Computed values

Compound & Case & Functional & H-C bond distance (bond that forms during the reaction) [Å] & Mayer bond order of the H–C bond formed in the reaction \\
\hline
the reactant complex of the gas-phase protolysis Si(CH3)3(N(CH3)2) + CH3CH2OH → Si(CH3)2(N(CH3)2)(OCH2CH3) + CH4 & singlet & ωB97X-D3(BJ) & 3.15 & 0.00 \\